Computed values

When Sc on Si's site next to vanadium (V, which isn't a vacancy) on Si's site in 4H-SiC (P63mc) (4H polytype, charge -1, spin 1/2, on the quasi-cubic site of Si and the quasi-cubic site of Si, about C1 symmetry, nucleus: Si with 4 C at 1.86 to 1.89 Å, 3.07 Å from the atom with the most spin, mean of 2 alike) is calculated with PBEsol on HSE06 geometries (remark: the isotropic part lacks core polarization), the Si-29 contact hyperfine constant is -34.6 MHz and the anisotropic ²⁹Si hyperfine constant b (A∥ = a + 2b) is -1.70 MHz.
When a tin substitutional neighboring a sulfur substitutional in silicon-I (charge +1, spin 1/2, about C3v symmetry, nucleus: Si with 3 Si at 2.34 to 2.35 Å and 1 S at 2.41 Å, with the most spin, mean of 3 alike) is calculated with HSE06 (remark: probably depends on the cell's size; the isotropic part lacks core polarization), the Si-29 contact hyperfine constant is -28.4 MHz and the anisotropic ²⁹Si hyperfine constant b (A∥ = a + 2b) is -12.7 MHz.